When the reaction Si2H6(g) → SiH3* + SiH3* (dissociative adsorption) at the two atoms of one dimer (bare Si and bare Si) on otherwise Cl-passivated Si(001)-2×1 surface (slab model with a 2.36 nm² lateral cell) is calculated with transition-state theory on r2SCAN+rVV10 (remark: this method missed its lab check on barriers), the base-10 logarithm of the rate constant (s⁻¹) at 800 °C, with the adsorbed state as the initial state is 9.8 and the base-10 logarithm of the rate constant (s⁻¹) at 1000 °C, with the adsorbed state as the initial state is 10.1.